Simulation summary

* hydrolysis of the Si–O bond of Si(CH₃)₃-OH (a low-k organosilicate cluster model) in aqueous solution, direct mechanism in pure water, no adduct, 3 extra explicit H2O: ωB97M-V/SMD//B3LYP-D4 (remark: this method missed its lab check) electronic energy of the reactant complex relative to the separated reactants -27.4 kJ/mol, electronic energy of the transition state relative to the separated reactants (Si-O forms, Si-O breaks and 4 H transfers) 107.2 kJ/mol, electronic energy of the product complex relative to the separated reactants -27.2 kJ/mol
* aqueous hydrolysis by water of the Sn-O bond in the tin silicate cluster model SnF₃-OSi(OH)₃, pure-water hydrolysis, 3 explicit water molecules added: ωB97M-V/SMD//B3LYP-D4 (remark: this method missed its lab check; includes the metal's uptake of water; the metal may hold too few waters; forms with a further bridge, which can be much lower, were left out) electronic energy of the reactant complex relative to the separated reactants -198.0 kJ/mol, electronic energy of the transition state relative to the separated reactants (Sn-O breaks) -136.3 kJ/mol, electronic energy of the product complex relative to the separated reactants -178.5 kJ/mol
* neutral Nb–O bond hydrolysis in NbO(OH)₂–ONbO(OH)₂ (Nb₂O₅ cluster model) in water, pure-water hydrolysis, 3 explicit water molecules added: ωB97M-V/SMD//B3LYP-D4 (remark: this method missed its lab check; includes the metal's uptake of water; the metal may hold too few waters; forms with a further bridge, which can be much lower, were left out) electronic energy of the reactant complex relative to the separated reactants -102.8 kJ/mol, electronic energy of the transition state relative to the separated reactants (Nb-O breaks) -60.7 kJ/mol, electronic energy of the product complex relative to the separated reactants -64.5 kJ/mol
* the aqueous cleavage of the Si-O bond of SiF3-OZr(OH)3 (a cluster model of a silicate of Zr) by H3PO4, 3 further explicit waters, etchant at 1 mol/L, associative path: ωB97M-V/SMD//B3LYP-D4 (remark: this method missed its lab check; includes the metal's uptake of water; the metal may hold too few waters; forms with a further bridge, which can be much lower, were left out) electronic energy of the reactant complex relative to the separated reactants -131.7 kJ/mol, electronic energy of the first transition state relative to the separated reactants (Si-O forms) -99.9 kJ/mol, electronic energy of the first intermediate relative to the separated reactants (adduct) -136.7 kJ/mol, electronic energy of the second transition state relative to the separated reactants (2 H transfers) -101.2 kJ/mol, electronic energy of the second intermediate relative to the separated reactants (adduct) -120.4 kJ/mol, electronic energy of the product complex relative to the separated reactants -80.0 kJ/mol
* aqueous-phase oxidation of SiH₂-Si at its Si-Si bond (edge site, H-passivated Si10 cluster, (100) model) by H₂O₂ with HF, 3 additional explicit water molecules, 1 M preassociated etchant, single-step oxidation: ωB97M-V/SMD//B3LYP-D4 (remark: this method missed its lab check) electronic energy of the reactant complex relative to the separated reactants -24.2 kJ/mol, electronic energy of the transition state relative to the separated reactants (2 Si-O bonds form, Si-Si breaks, O-O breaks and 4 H transfers) 74.1 kJ/mol, electronic energy of the product complex relative to the separated reactants -495.8 kJ/mol
* reaction of H₃O⁺(aq) with the ZrO₂ model cluster Zr(OH)F₂-OZr(OH)₃ that hydrolyzes the Zr–O bond, hydrolytic pathway, 1 M etchant, 3 added explicit waters: ωB97M-V/SMD//B3LYP-D4 (remark: this method missed its lab check; includes the metal's uptake of water; the metal may hold too few waters; forms with a further bridge, which can be much lower, were left out) electronic energy of the reactant complex relative to the separated reactants -194.9 kJ/mol, electronic energy of the transition state relative to the separated reactants (Zr-O breaks) -132.9 kJ/mol, electronic energy of the product complex relative to the separated reactants -147.9 kJ/mol
* cleavage of the Si–N bond in the silicon nitride model cluster Si(NHSiH₃)₂(NH₂)-NHSiH₃ by aqueous OH⁻ in the presence of N(CH₃)₄⁺, associative mechanism, 3 additional explicit waters, preformed etchant complex at 1 mol/L: ωB97M-V/SMD//B3LYP-D4 (remark: this method missed its lab check) electronic energy of the reactant complex relative to the separated reactants -47.1 kJ/mol, electronic energy of the first transition state relative to the separated reactants (Si-O forms) -25.9 kJ/mol, electronic energy of the first intermediate relative to the separated reactants (adduct) -63.3 kJ/mol, electronic energy of the second transition state relative to the separated reactants (H transfer) -29.5 kJ/mol, electronic energy of the second intermediate relative to the separated reactants (adduct) -40.7 kJ/mol, electronic energy of the third transition state relative to the separated reactants (Si-N breaks) -31.3 kJ/mol
* the aqueous oxidation of the Si-Ge bond of SiH2-Ge on an edge of a ten-atom cage cut from silicon and capped with H, as on a (100) face, with Si elsewhere (a cluster model of SiGe) by peracetic acid, 3 further explicit waters, etchant at 1 mol/L, one-step oxidation: ωB97M-V/SMD//B3LYP-D4 (remark: this method missed its lab check) electronic energy of the reactant complex relative to the separated reactants -33.3 kJ/mol, electronic energy of the product complex relative to the separated reactants -441.3 kJ/mol
* aqueous cleavage of the Si-C bond of SiF3-CH2SiH3 (a cluster model of SiC or SiCO) by water (helped by NH3), 1 M etchant, 3 more waters treated explicitly, associative channel: ωB97M-V/SMD//B3LYP-D4 (remark: this method missed its lab check) electronic energy of the reactant complex relative to the separated reactants -25.2 kJ/mol, electronic energy of the first transition state relative to the separated reactants (Si-O forms and H transfer) -23.4 kJ/mol, electronic energy of the intermediate relative to the separated reactants (adduct) -92.8 kJ/mol, electronic energy of the second transition state relative to the separated reactants (Si-O forms, Si-C breaks and H transfer) 55.0 kJ/mol, electronic energy of the product complex relative to the separated reactants -181.8 kJ/mol
* Si nitride Si-N bond cleavage by H₂PO₄⁻ (Si(NHSiH₃)₂(NH₂)-NHSiH₃ cluster, aqueous phase), 1 M etchant, 3 more waters treated explicitly, associative channel: ωB97M-V/SMD//B3LYP-D4 (remark: this method missed its lab check) electronic energy of the reactant complex relative to the separated reactants -41.0 kJ/mol, electronic energy of the first transition state relative to the separated reactants (Si-O forms) -40.6 kJ/mol, electronic energy of the first intermediate relative to the separated reactants (adduct) -84.2 kJ/mol, electronic energy of the second transition state relative to the separated reactants (H transfer) -59.1 kJ/mol, electronic energy of the second intermediate relative to the separated reactants (adduct) -69.5 kJ/mol, electronic energy of the third transition state relative to the separated reactants (Si-N breaks) -53.6 kJ/mol
* the aqueous cleavage of the Ge-Si bond of Ge(SiH3)2(OH)-SiH3 (a cluster model of SiGe) by water (helped by H3PO4), 3 further explicit waters, etchant at 1 mol/L, direct path with no adduct: ωB97M-V/SMD//B3LYP-D4 (remark: this method missed its lab check) electronic energy of the reactant complex relative to the separated reactants -39.5 kJ/mol, electronic energy of the transition state relative to the separated reactants (Ge-O forms, Ge-Si breaks and 2 H transfers) 133.2 kJ/mol, electronic energy of the product complex relative to the separated reactants -52.3 kJ/mol
* NH₃-promoted Si–N hydrolysis of the silicon nitride model cluster SiH(OH)₂-NHSiH₃ in water, 1 M etchant, 3 more waters treated explicitly, associative channel: ωB97M-V/SMD//B3LYP-D4 (remark: this method missed its lab check) electronic energy of the reactant complex relative to the separated reactants -45.3 kJ/mol, electronic energy of the first transition state relative to the separated reactants (Si-O forms and H transfer) -13.2 kJ/mol, electronic energy of the first intermediate relative to the separated reactants (adduct) -38.8 kJ/mol, electronic energy of the second transition state relative to the separated reactants (H transfer) -12.8 kJ/mol, electronic energy of the second intermediate relative to the separated reactants (adduct) -46.6 kJ/mol, electronic energy of the third transition state relative to the separated reactants (Si-N breaks) -42.8 kJ/mol
* splitting of Si(OH)₃-Si(SiH₃)(GeH₃)₂ (a cluster standing in for SiGe) at its Si-Si bond by HF in water, 1 M etchant, 3 more waters treated explicitly, associative channel: ωB97M-V/SMD//B3LYP-D4 (remark: this method missed its lab check) electronic energy of the reactant complex relative to the separated reactants -42.3 kJ/mol, electronic energy of the first transition state relative to the separated reactants (Si-F forms and H transfer) -14.8 kJ/mol, electronic energy of the first intermediate relative to the separated reactants (adduct) -33.5 kJ/mol, electronic energy of the second transition state relative to the separated reactants (Si-Si breaks) -11.7 kJ/mol, electronic energy of the second intermediate relative to the separated reactants (with the bond broken and a new group on the center) -29.6 kJ/mol, electronic energy of the third transition state relative to the separated reactants (H transfer) -19.5 kJ/mol